* RuCo3Al4 in P4/mmm: PET-OMat-S (machine-learned potential) lowest Γ-point phonon frequency excluding acoustic modes (imaginary reported as negative) 115.0 1/cm
* MgMnSe2 in Cm: DD-r2SCANH (remark: not the ground state) largest on-site spin moment 4.589 μ_B
* CaCd2La in Fm-3m: vdW-DF-cx (remark: doubtful: it includes the strain energy of another functional's geometry) formation energy from the elements -0.4 eV/atom
* Mn3FeAl4 in P4/mmm: PET-OMat-S (machine-learned potential) (remark: doubtful: it relaxed to a cell whose proportions differ from the given one's by over 8%) lowest Γ-point phonon frequency excluding acoustic modes (imaginary reported as negative) 110.5 1/cm
* Ta2Ni in P4/nmm: vdW-DF-cx theoretical band gap 0.0 eV; vs observed: Ta2Ni (C16, I4/mcm): band gap = 0 eV (a metal, no gap)
* PdSe2I6 in P-1, at 4 GPa: rev-vdW-DF2 atomic volume 31 Å3/atom
* LaAuSb in P6_3mc: LDA formation energy from the elements -0.9 eV/atom
* TiZrSSe3 in P1: r2SCAN+D3(BJ) atomic volume 23 Å3/atom
* AgInCl4 in I-4: r²SCAN theoretical minimum vertical band gap 3.010 eV
* Rb3PSe4 in I-43m: PBEsol lowest Γ-point phonon frequency excluding acoustic modes (imaginary reported as negative) 43.46 1/cm, one-third of the trace of the high-frequency dielectric tensor 4.178, orientationally averaged refractive index in the long-wavelength limit 2.044, signed birefringence (nε − nω) 0.000
* ZrVNb2N4 in P3m1: PBEsol lowest Γ-point phonon frequency excluding acoustic modes (imaginary reported as negative) 112.0 1/cm, basal-plane resistivity due to electron-phonon scattering at 300 K 20.72 μΩ cm, phonon-induced electrical resistivity in the c direction at 300 K 134.4 μΩ cm, electron-phonon mass enhancement parameter λ 0.200, electron mean free path at 300 K 9.450 nm
* CaC4O4 in I4_1/amd: SevenNet-0+D3(BJ) (machine-learned potential) atomic volume 13 Å3/atom
* Na2PbCdCl6 in R3, +1.5% uniaxial strain along [1-100]: r²SCAN atomic volume 27 Å3/atom
* CsCl-type CoGa, +3% equibiaxial strain in (111): LDA (remark: without LO-TO splitting) highest optical phonon frequency at Γ 270 1/cm
* NiSiO3 in R-3, -0.75% axial strain in the [0001] direction: PBEsol+U largest on-site spin moment 1.791 μ_B
* AcCuTeO6 in P312, +1.2% [11-20]/[0001] shear strain: PBEsol total magnetic moment per atom 0.2 μ_B/atom